hexagonal Al1 Mg1 Y1 (P-62m) was studied in r²SCAN, where its ⟨V$_{Bader}$⟩(Y) equals 18.9 Å3, its ⟨V$_{Bader}$⟩(Mg) equals 8.4 Å3 and its ⟨V$_{Bader}$⟩(Al) equals 43.9 Å3.